Q: What does HSEsol+SOC give for the (110) surface of NaTl2AlF6 (space group Fm-3m) (5.9 Å film)?
A: The calculated energy band gap is 5.28 eV.